DFT results

As2GaIn3Sb2 [Pmm2] by PET-MAD-S 1.6 (machine-learned potential) (remark: without LO-TO splitting) => top optical phonon 227 cm⁻¹
Ag4ScSr2YZn4 [C2/m], [001]–[010] shear strain: +3.38% by DFT-PBEsol => density of states within about 0.4 eV of the Fermi level 0.723 states/eV per atom, energy relative to the unstrained cell 1.364 meV/atom, shear stress 0.652 GPa
Nb3Pd4Si4 [Immm] by DFT-HSE06 => energy of formation -0.7 eV per atom
Mo2SSe3 [P-1] by rMS-RPBEl (remark: doubtful: it includes the strain energy of another functional's geometry) => energy relative to the Pm order -0.368 meV/atom
VO [P-62m], on the lattice of TiO by DFT-PBEsol => density of states within about 0.2 eV of the Fermi level 1.053 states/eV per atom, spin polarisation near the Fermi level 67.87 %, largest spin moment on one atom 0.902 μB
C4Ge3Si3 [Imm2] by GFN1-xTB (tight binding) => volume 14 Å³ per atom
VNi5 [C2/m], on the lattice of NbNi5 by DFT-PBEsol => density of states within about 0.2 eV of the Fermi level 1.128 states/eV per atom
NbSi2O6 [P-31m], on the lattice of NbGe2O6 by DFT-r2SCAN => density of states within about 0.2 eV of the Fermi level 0.665 states/eV per atom